Formula, Symmetry, System, Theory, Remark, Largest atomic shift in the host crystal [Å]
alpha-LiH2N, -, "neutral native hydrogen interstitial, 64 atoms per supercell", DFT-PBEsol, -, 0.719
Li6FeNiN4, "I222, No. 23", "neutral hydrogen at an interstitial site, 24 atoms per supercell", DFT (LDA), -, 0.325
NaAg2Br2I, "P3m1, No. 156", "neutral native silver interstitial, 24 atoms per supercell", DFT-PBEsol, -, 2.446
ordered Ge0.625Si0.375, "Cm, No. 8", "neutral native germanium interstitial, 32 atoms per supercell", DFT-r2SCAN, doubtful: the result may have an error that comes from the set-up or the analysis, 2.225
Cu2OSe, "P-4m2, No. 115", "neutral native oxygen interstitial, 32 atoms per supercell", DFT-PBE, -, 0.932
WAl12, "Im-3, No. 204", "neutral boron at an interstitial site, 26 atoms per supercell", DFT-PBE, -, 0.210
LiTi2O4, "I4_1/amd, No. 141", "neutral native oxygen interstitial, 28 atoms per supercell", DFT-PBEsol, -, 1.060
CsSi, Cmcm, "neutral N interstitial, 36-atom cell", DFT-PBEsol, -, 0.301
HfZr2S6, "P-3m1, No. 164", "neutral native sulfur interstitial, 36 atoms per supercell", DFT-PBEsol, -, 1.470
zinc-blende HfC, -, "neutral copper at an interstitial site, 32 atoms per supercell", DFT-PBEsol, -, 0.124
K2ZrO3, "Pnma, No. 62", "neutral native oxygen interstitial, 24 atoms per supercell", DFT-r2SCAN, -, 0.353
GeSi11, "C2, No. 5", "neutral hydrogen at an interstitial site, 36 atoms per supercell", DFT-PBE, -, 0.487
CdBe4S3Se2, "Cm, No. 8", "neutral oxygen at an interstitial site, 30 atoms per supercell", DFT-r2SCAN, -, 0.380
MgZn4S4Se, "R3m, No. 160", "neutral fluorine at an interstitial site, 30 atoms per supercell", DFT-r2SCAN, -, 0.317
ordered Ti0.5Zr0.5N, "P4/mmm, No. 123", "neutral boron at an interstitial site, 32 atoms per supercell", DFT-PBEsol, -, 0.587
MgCdZn4O6, P1, "neutral F interstitial, 24-atom cell", DFT-PBE, -, 0.213
ScIrAs, "P31m, No. 157", "neutral native iridium interstitial, 27 atoms per supercell", DFT-PBEsol, -, 0.787
Mg2CdZn2O5, "R3m, No. 160", "neutral native zinc interstitial, 30 atoms per supercell", DFT-PBE, -, 0.406
In4As3P, P-43m, "neutral O interstitial, 32-atom cell", DFT-PBE, -, 0.599
pyrite-type PtSb2, -, "neutral native antimony interstitial, 48 atoms per supercell", DFT-r2SCAN, -, 1.946
In2GaAlN4, "Pm, No. 6", "neutral native gallium interstitial, 32 atoms per supercell", DFT-PBE, -, 0.996
TiP-type ZrAs, -, "neutral boron at an interstitial site, 32 atoms per supercell", DFT-r2SCAN, -, 0.128
GaAl3As2SbP, "Pm, No. 6", "neutral native arsenic interstitial, 32 atoms per supercell", DFT-PBEsol, -, 0.779
L12 Fe3Pd, -, "neutral nitrogen at an interstitial site, 32 atoms per supercell", DFT-PBE, -, 0.089